{"formula": "PrFe2Si2", "sg": "I4/mmm", "case": "compare: elements", "xc": "RPBE", "remark": "4f moments left out", "maximum atomic moment m_max at the RPBE level [μB]": 0.00}